formula & system & theory & lowest optical phonon at the zone centre (negative if imaginary) [cm⁻¹] \\
\hline
ReB2-type ruthenium diboride & uniaxial strain ε = +1% along [0001] & HSE06 & 180.8 \\